m-HfO₂, Se_O, charge +3, spin 1/2, on the O site with 3 Hf at a mean 2.08 Å, about C1 symmetry, nucleus: Se with 2 O at 1.93 to 1.98 Å and 3 Hf at 2.55 to 2.83 Å, part of the defect and with the most spin / HSE (remark: this charge is never the stable one; the isotropic part lacks core polarization; in a test radical the isotropic part was over 25% off the all-electron value) / principal ⁷⁷Se hyperfine value (smallest in size) 863 MHz / principal ⁷⁷Se hyperfine value (middle in size) 909 MHz / principal ⁷⁷Se hyperfine value (largest in size) 1693 MHz
diamond cubic Si, Ge_Si-Se_Si complex, charge +1, spin 1/2, about C3v symmetry, nucleus: Se with 3 Si at 2.49 to 2.51 Å and 1 Ge at 2.66 Å, part of the defect, 2.66 Å from the atom with the most spin / HSE (remark: probably depends on the cell's size; the isotropic part lacks core polarization; in a test radical the isotropic part was over 25% off the all-electron value) / principal ⁷⁷Se hyperfine value (smallest in size) 1731 MHz / principal ⁷⁷Se hyperfine value (middle in size) 1740 MHz / principal ⁷⁷Se hyperfine value (largest in size) 1740 MHz